When trigonal In4N3As (space group P3m1) is calculated with PBEsol, the calculated band gap is 0.00 eV. When La4YAl3O12 (space group P-1) is calculated with PBEsol, the calculated band gap is 4.30 eV.